Simulation summary

At the r2SCAN level, TiNb$_{7}$ (space group Im$\bar{3}$m) shows a bulk modulus K of 163 GPa.